Computed values

Compound, Case, Theory, Remark, ¹⁷O quadrupole coupling constant (C_Q) [MHz]
amorphous InGaZnO4, "O atom (bonded to 2 In, 1 Ga and 1 Zn; 2.84 Å from the defect) at an O vacancy holding one H (charge -1; as H on metal; the missing O was bonded to 3 In and 1 Zn; nearest metals In at 2.1 Å, Zn at 2.3 Å, In at 2.5 Å, In at 2.8 Å and Ga at 3.0 Å)", HSE06 on r2SCAN geometries, "such values missed their lab check; a learned potential made the glass; it may ionize in a larger cell; metals trap two of the electrons, and in HSE06 such forms are almost never as stable as charge +1; includes a lasting rearrangement of the glass", 2.18
glassy Ga₂O₃, "O atom (bonded to 3 Ga at 1.82 to 1.98 Å), defect-free, quenched sample 3", HSE06 on r2SCAN geometries, such values missed their lab check; a learned potential made the glass, 5.26